Computed values

Formula  Symmetry  Case  Theory  Result
WSeS (tungsten sulfoselenide)  P3̄m1, trigonal  carriers: holes  PBEsol, with HSE06's band energies  acoustic phonons' share of the holes' resistance, to the nearest 5% 40 %; holes' density-of-states mass on HSE06's bands 0.67 mₑ
chalcopyrite CuBTe₂  -  carriers: holes  PBEsol, with HSE06's band energies  acoustic phonons' share of the holes' resistance, to the nearest 5% 25 %; holes' density-of-states mass on HSE06's bands 0.33 mₑ
WMoSe₄  P6̄m2, hexagonal  carriers: holes  PBEsol, with HSE06's band energies  acoustic phonons' share of the holes' resistance, to the nearest 5% 50 %; holes' density-of-states mass on HSE06's bands 0.77 mₑ
wurtzite BeTe  P63mc  -  PBEsol, with HSE06's band energies  acoustic phonons' share of the holes' resistance, to the nearest 5% 20 %; momentum relaxation time of holes 170 fs; hole mobility along c, where the crystal is tetragonal, trigonal or hexagonal 380 cm²/(V s); hole mobility from full matrix elements, along the best axis 950 cm²/(V s); size of the Seebeck coefficient with 10¹⁸ holes per cm³, by that model 320 μV/K; holes' density-of-states mass on HSE06's bands 0.38 mₑ
HgCdBe2Te4  I-42m  carriers: holes  PBEsol, with HSE06's band energies  acoustic phonons' share of the holes' resistance, to the nearest 5% 0.00 %; holes' density-of-states mass on HSE06's bands 0.25 mₑ
BN (boron nitride)  P6₃/mmc, hexagonal  carriers: holes  PBEsol, with HSE06's band energies  acoustic phonons' share of the holes' resistance, to the nearest 5% 45 %; holes' density-of-states mass on HSE06's bands 7.40 mₑ
HfBr₂ (hafnium dibromide)  P6₃/mmc, hexagonal  carriers: holes  PBEsol, with HSE06's band energies  acoustic phonons' share of the holes' resistance, to the nearest 5% 15 %; holes' density-of-states mass on HSE06's bands 0.92 mₑ
InAl2Sb3  P-4m2  carriers: holes  PBEsol, with HSE06's band energies  acoustic phonons' share of the holes' resistance, to the nearest 5% 15 %; holes' density-of-states mass on HSE06's bands 0.31 mₑ
SiAs₄S₈  I4̄, tetragonal  carriers: holes  PBEsol, with HSE06's band energies  acoustic phonons' share of the holes' resistance, to the nearest 5% 15 %; holes' density-of-states mass on HSE06's bands 6.40 mₑ
GeSiC2  P3m1  carriers: holes  PBEsol, with HSE06's band energies  acoustic phonons' share of the holes' resistance, to the nearest 5% 40 %; holes' density-of-states mass on HSE06's bands 1.06 mₑ
Rb4Au3Br  P4/mmm  -  PBEsol, with HSE06's band energies  acoustic phonons' share of the holes' resistance, to the nearest 5% 0.00 %; momentum relaxation time of holes 12 fs; hole mobility along c, where the crystal is tetragonal, trigonal or hexagonal 49 cm²/(V s); hole mobility from full matrix elements, along the best axis 87 cm²/(V s); size of the Seebeck coefficient with 10¹⁸ holes per cm³, by that model 330 μV/K; holes' density-of-states mass on HSE06's bands 0.27 mₑ
CoAu₂AlO₄  P3̄m1, trigonal  carriers: holes  PBEsol, with HSE06's band energies  acoustic phonons' share of the holes' resistance, to the nearest 5% 5 %; holes' density-of-states mass on HSE06's bands 2.13 mₑ